First-principles data

- cubic Mg3Fe2Ga in No. 227: DFT (r2SCAN) electrons per atom (filled shells, Fe 3d) 6.8, band centre from the Fermi level (filled shells, Fe 3d) -2.70 eV, electrons per atom (filled shells, Ga 4s) 1.5, band centre from the Fermi level (filled shells, Ga 4s) -7.12 eV, electrons per atom (filled shells, Ga 4p) 3.3, band centre from the Fermi level (filled shells, Ga 4p) -3.32 eV
- trigonal ordered Mg0.5Zn0.5S in No. 156: DFT (r2SCAN) nearest neighbours (Zn–S) 2.34 Å, nearest neighbours (Mg–S) 2.41 Å